Crystal & Symmetry & Method & Remark & Result \\
\hline
trigonal Co3 Ni2 Pt1 & P3m1 & PBEsol & - & formation energy from the elements 0.0 eV per atom \\
Ag2HgSnS3Se & Pm & PBEsol & - & formation energy from the elements -0.2 eV per atom \\
rhombohedral Cr3 Ga1 Rh1 V3 & R3 & r²SCAN & doubtful: a missing or small moment may come from starting with too little spin, or none & theoretical density 7.891 g/cm^3 \\
tetragonal Ag1 Au2 In1 Sb2 & P-4m2 & r²SCAN & - & average DOS within approximately ±0.2 eV of the Fermi level 0.317 states/eV per atom \\